Computed values

BN(1L)/In2Te3(1L) stack (polar In2Te3, α-In2Se3 prototype), √3×√3 on 1×1 cells, rotated by 30°, the polar layer strained to fit, the polar layer's dipole towards BN, which lies on its fourfold side; optB86b-vdW (remark: not checked against measurements); valence band offset (BN VBM minus polar-layer VBM) -1.461 eV; top of the BN valence band referred to the vacuum level under the polar layer -7.075 eV; CBM offset ΔE_CBM of BN referenced to the polar layer 2.566 eV; BN conduction band edge position versus the vacuum level outside the polar layer's bottom surface -2.409 eV
AuAl2 [Fm-3m], V_Au; r2SCAN + defect scattering theory (remark: not checked against measurements; spin-orbit coupling would change it); Δρ0/c in the dilute limit 6.66 μΩ cm per at.%
polar orthorhombic (Pca21) Hf0.5Zr0.5O2 with Ge on 6.25% of the cation sites, (001) film at +2% biaxial strain, one quasi-random Hf15Zr15Ge2O64 cell; r2SCAN+rVV10; mean Born charge of germanium 4.42 e; mean Born charge of hafnium 5.25 e; mean Born charge of zirconium 5.31 e; mean Born charge of oxygen -2.61 e
Mo on Te's site in free-standing monolayer 2H-MoTe2; DFT-HSE06 (remark: such values missed their lab check); transition level ε(+1/+2) measured from the VBM -0.38 eV; transition level ε(+1/+2) measured down from the CBM 1.95 eV; (+2/+1) charge transition level relative to the vacuum level -5.60 eV; transition level ε(0/+1) measured from the VBM 0.29 eV; donor ionization energy (0/+1) 1.28 eV; (+1/0) charge transition level relative to the vacuum level -4.93 eV
amorphous InGaZnO_x (In/Ga/Zn molar ratio 2/2/1), O atom (bonded to 2 In and 1 Ga; 3.25 Å from the defect) at interstitial H (charge -1; as a hydroxyl; nearest metals Ga at 2.4 Å, In at 2.6 Å, In at 2.7 Å, In at 3.2 Å and In at 3.2 Å); LAK on r2SCAN geometries (remark: such values missed their lab check; a learned potential made the glass; metals trap two of the electrons, and in HSE06 such forms are almost never as stable as charge +1; includes a lasting rearrangement of the glass); ¹⁷O NMR quadrupolar coupling parameter C_Q 3.48 MHz
sinoite (Si2N2O), C_N, charge 0, spin 1/2, about C1 symmetry, nucleus: Si with 1 O at 1.62 Å, 2 N at 1.72 to 1.73 Å and 1 C at 1.81 Å, 1.81 Å from the atom with the most spin; r2SCAN on HSE06 geometries (remark: the isotropic part lacks core polarization); isotropic ²⁹Si hyperfine parameter A_iso 35.4 MHz; anisotropic ²⁹Si hyperfine constant b (A∥ = a + 2b) -1.23 MHz
ZrO2 (Pca2₁), film orientation (001), biaxial strain 0%, domain state: single, tensor axes: 1 = long axis, 3 = P direction from the fluorite reference; DFT-PBEsol (remark: not checked against measurements); second-order elastic constant C11 368 GPa; second-order elastic constant C22 376 GPa; second-order elastic constant C33 364 GPa; second-order elastic constant C23 125 GPa; second-order elastic constant C13 113 GPa; second-order elastic constant C12 147 GPa
4H-SiC, B_Si–C_i complex, 4H structure, net charge -1, Cs-symmetric geometry; PBEsol at r2SCAN's lattice; minimum B-C bond distance at the defect site 1.490 angstrom
MoF6 + HCOOH → Mo(HCOO)F5 + HF (gas-phase protonolysis); PW6B95-D3(BJ)//ωB97X-D3(BJ) (ωB97X-V for some structures) (remark: the same calculation in ωB97M-V missed its lab check on activation energies); H(TS) − H(separated reactants) at 298 K on the singlet (S = 0) surface 38.9 kJ mol⁻¹
α-cristobalite SiO2(101) terminated by 4.9 non-geminal single silanol groups per nm², reaction O-Zr(C5H5)(NMe2)2* → O-ZrH(C5H5)(NMe2)* + MeN=CH2 (β-hydride elimination; following O-H* + ZrCp(NMe2)3 → O-Zr(C5H5)(NMe2)2* + HNMe2; the grafted Zr is bonded to one O of the surface), A = 1.63 nm² per surface cell; r2SCAN+rVV10; zero-point correction to the activation barrier -0.14 eV; ΔE_ZPE of the reaction, with the products at infinite separation -0.21 eV
single Sn atom on freestanding pristine monolayer 1T-SnS2; r2SCAN+rVV10 (remark: this method missed its lab check; may not be converged); maximum binding energy over all sites, relative to the free atom (positive = bound) 2.35 eV; energy relative to bulk Sn at its deepest site 1.04 eV
Ca5Cu2Cd [I4/mcm], relaxed using the r2SCAN functional; DFT-r2SCAN; ρ₀λ product along a (constant mean free path approximation) 19.3 ×10⁻¹⁶ Ω m²; resistivity–mean free path product for transport along c, constant-λ approximation 25.8 ×10⁻¹⁶ Ω m²; ρλ product (constant mean free path, from the direction-averaged conductivity) 21.0 ×10⁻¹⁶ Ω m²
amorphous HfO2 surface with an OH density of 6.7 nm⁻², reaction O-[C4H12NSi]* + Ru(EtCp)2 → O-Ru(EtCp)* + [C4H12NSi]EtCp (Ru(EtCp)2 = bis(ethylcyclopentadienyl)ruthenium) at a full inhibitor layer of bis(dimethylamino)dimethylsilane (bound by SiMe2(NMe2)2 + H* → SiC4H12N* + C2H7N; 1.7 per nm²), A = 1.19 nm² per cell; r2SCAN+rVV10 (remark: not checked against measurements; from a constrained structure, not a true saddle; one patch of a glass that a learned potential made); transition-state energy relative to the separated reactants 4.53 eV; activation energy from the adsorbed state 5.32 eV
Si-Si bond cleavage in Si(SiH3)2F-SiH3 (a cluster model of silicon) by OH⁻ in aqueous solution, microsolvated by 3 extra waters, 1 mol/L etchant, associative route; PBE0-D3(BJ)/SMD//B3LYP-D4 (remark: this method missed its lab check); relative Gibbs energy of the pre-reactive complex (25 °C, separated reactants as zero) 22.3 kJ mol⁻¹; Gibbs free energy of the first intermediate (adduct) relative to the separated reactants at 25 °C -2.8 kJ mol⁻¹; G_rel of intermediate 2 after bond scission and attachment of a new group to the center (25 °C, reference: separated reactants) 11.9 kJ mol⁻¹; free energy of the H-transfer transition state TS3 relative to the isolated reactants at 25 °C 16.6 kJ mol⁻¹; product-complex free energy at 25 °C, referenced to the free reactants -84.5 kJ mol⁻¹
polar orthorhombic (Pca21) ZrO2 with Ti on 6.25% of the cation sites, (111) film at 0% biaxial strain, one quasi-random Zr30Ti2O64 cell, uniform polarization reversal with oxygen crossing the cation planes, through Pbcm; r2SCAN+rVV10 (remark: not checked against measurements); barrier height for polarization switching 121.0 meV per formula unit; ΔE between final and initial polarization states, E_final − E_initial, with dopants kept on their original sites 0.1 meV per formula unit; half the switched polarization along c 68.3 μC cm⁻²; out-of-plane Ps 39.9 μC cm⁻²
amorphous InGaZnO_x (In/Ga/Zn molar ratio 5/1/3), O vacancy (charge +1; the missing O was bonded to 2 In, 1 Ga and 1 Zn; nearest metals Ga at 2.1 Å, In at 2.2 Å, In at 2.5 Å, Zn at 2.5 Å and In at 3.5 Å); DFT-HSE06 (remark: not checked against measurements; a learned potential made the glass; the structure isn't a minimum in HSE06; it may ionize in a larger cell); energy relative to the average of the two neighboring charge states (positive if this form is never stable) 0.54 eV